HSE06 gives an O vacancy with added 2 F near the interface of amorphous Al2O3 on amorphous InGaZn4O7 (0.4 Å into the amorphous Al2O3 from interface 2) (remark: one site in one model; a nearby site is lower; a lower state of another sort isn't counted; includes a wider rearrangement of the stack; an unsure charge correction; a lower structure may be missing; not checked against measurements) a binding energy of 2 F atoms relative to separate interstitials 3.7 Å into amorphous Al2O3 (positive if bound), Fermi level at the amorphous InGaZn4O7 valence-band edge of 1.11 eV, a binding energy relative to 2 separated F interstitials 3.7 Å deep in amorphous Al2O3 (positive for binding), with the Fermi level at the a-InGaZn4O7 midgap of 3.04 eV and an E_B (bound if positive) relative to 2 separate interstitial F atoms at 3.7 Å in a-Al2O3, for E_F = E_CBM(a-InGaZn4O7) of 3.04 eV.